Within r2SCAN+U, rhombohedral BiCuF6 (space group R-3) is found to have a net magnetic moment μ of 0.0 μB/atom.

Within r2SCAN meta-GGA, monoclinic Co3Sn4 (space group C2/m) is found to have a net magnetic moment μ of 0.0 μB/atom.